SevenNet-l3i5+D3(BJ) (machine-learned potential) predicts that orthorhombic aluminum niobate (#65) has a Voigt–Reuss–Hill shear modulus of 105.6 GPa, an E_VRH of 272.3 GPa, a ν_VRH of 0.290, a longitudinal sound velocity v_l (polycrystalline) of 8.576 km/s, a v_t (polycrystal) of 4.666 km/s and a Debye temperature Θ_D from the average sound velocity of 707.8 K.

SevenNet-l3i5+D3(BJ) (machine-learned potential) predicts that Ga2TeSe (R3m) has a Voigt–Reuss–Hill shear modulus of 11.14 GPa, an E_VRH of 29.47 GPa, an elastic stiffness coefficient c11 of 60.11 GPa, an elastic stiffness coefficient c12 of 28.80 GPa, an elastic stiffness coefficient c13 of 14.84 GPa and an elastic stiffness coefficient c33 of 31.31 GPa.

GGA-PBEsol predicts that SbTaO4 (Cmc21) has a Voigt–Reuss–Hill shear modulus of 37.35 GPa, an E_VRH of 96.65 GPa, a ν_VRH of 0.294, a longitudinal sound velocity v_l (polycrystalline) of 4.156 km/s and a v_t (polycrystal) of 2.245 km/s.

PET-OMAD-S+D3(BJ) (machine-learned potential) predicts that orthorhombic In5AsSb4 (#44) has a Voigt–Reuss–Hill shear modulus of 21.18 GPa, an E_VRH of 55.50 GPa, a ν_VRH of 0.310, a calculated Vickers hardness (empirical relation) of 3.199 GPa, a longitudinal sound velocity v_l (polycrystalline) of 3.616 km/s and a v_t (polycrystal) of 1.897 km/s.

PET-OMAD-S (machine-learned potential) gives trigonal Zn6SSe2Te3 (#156) a Voigt–Reuss–Hill shear modulus of 25.30 GPa, an E_VRH of 65.94 GPa, an elastic stiffness coefficient c11 of 91.18 GPa, an elastic stiffness coefficient c12 of 41.45 GPa, an elastic stiffness coefficient c13 of 32.06 GPa and an elastic stiffness coefficient c33 of 109.5 GPa.

PET-OMat-S+D3(BJ) (machine-learned potential) gives Y2S2Se (Immm) a Voigt–Reuss–Hill shear modulus of 24.33 GPa, an E_VRH of 63.46 GPa, a ν_VRH of 0.304, a longitudinal sound velocity v_l (polycrystalline) of 4.653 km/s, a v_t (polycrystal) of 2.469 km/s and a Debye temperature Θ_D from the average sound velocity of 274.9 K.

PET-OMat-S (machine-learned potential) gives Hf3TiIr4 (Imm2) a Voigt–Reuss–Hill shear modulus of 45.54 GPa, an E_VRH of 126.6 GPa, a maximum zone-centre vibrational frequency of the computational cell of 226.8 cm-1, a ΔE_mix vs. Cmmm TiIr and Cmmm HfIr of 19.68 meV per atom, a ν_VRH of 0.390 and a longitudinal sound velocity v_l (polycrystalline) of 3.911 km/s.

MACE-MPA-0 (machine-learned potential) gives Cd3Ga3Sb3SeS2 (Cm) a Voigt–Reuss–Hill shear modulus of 19.37 GPa, an E_VRH of 50.92 GPa, a maximum zone-centre vibrational frequency of the computational cell of 258.6 cm-1, a ΔE_mix vs. R3m CdGaSbSe and R3m CdGaSbS of -1.659 meV per atom, a ν_VRH of 0.315 and a longitudinal sound velocity v_l (polycrystalline) of 3.748 km/s.

rigid-ion Morse (force field) gives orthorhombic SrZn2O3 (#71) a Voigt–Reuss–Hill shear modulus of 59.78 GPa, an E_VRH of 154.6 GPa, a ν_VRH of 0.293, a longitudinal sound velocity v_l (polycrystalline) of 5.785 km/s, a v_t (polycrystal) of 3.129 km/s and a Debye temperature Θ_D from the average sound velocity of 453.2 K.

PET-MAD-S 1.6+D3(BJ) (machine-learned potential) gives trigonal CsGeSb (#156) a Voigt–Reuss–Hill shear modulus of 16.06 GPa, an E_VRH of 39.63 GPa, an elastic stiffness coefficient c11 of 46.61 GPa, an elastic stiffness coefficient c12 of 7.90 GPa, an elastic stiffness coefficient c13 of 17.92 GPa and an elastic stiffness coefficient c33 of 43.07 GPa.

PET-OMAD-S (machine-learned potential) gives Cd2Sn2As3Sb (C2) a Voigt–Reuss–Hill shear modulus of 22.94 GPa, an E_VRH of 59.76 GPa, a ν_VRH of 0.303, a longitudinal sound velocity v_l (polycrystalline) of 3.771 km/s, a v_t (polycrystal) of 2.006 km/s and a Debye temperature Θ_D from the average sound velocity of 216.1 K.

SevenNet-0 (machine-learned potential) predicts that tetragonal Nb2Pt (#140) has a Voigt–Reuss–Hill shear modulus of 30.16 GPa, an E_VRH of 86.37 GPa, an elastic stiffness coefficient c11 of 239.9 GPa, an elastic stiffness coefficient c12 of 187.5 GPa, an elastic stiffness coefficient c13 of 186.8 GPa and an elastic stiffness coefficient c33 of 329.4 GPa.